Crystal; Symmetry; Case; Theory; Result
TiSnSe4; P2/c; -; rVV10; "density of states within about 0.4 eV of the Fermi level 0.373 states/eV per atom; shear modulus (Hill average) 15.95 GPa; Young's modulus (Hill average) 41.63 GPa; Poisson's ratio (Hill average) 0.305"
WCo(10-10); R-3m; 4.6 Å thick layer; MACE-MPA-0 (machine-learned potential); surface energy 2.32 J/m2